{"formula": "NiFeF6", "sg": "P-1", "xc": "r2SCAN+U", "E_form [eV/atom]": -2.22}